Computed values

| formula | symmetry | theory | result |
|---|---|---|---|
| FeGa$_{3}$ | P4$_{2}$/mnm | PBEsol+DMFT | largest persistent d-electron local moment in the paramagnet 0.057 μ_B; max. instantaneous d moment 1.671 μ_B |
| Ba$_{4}$AgGe | C2/c | PBEsol | average DOS within approximately ±0.4 eV of the Fermi level 1.018 states/eV per atom |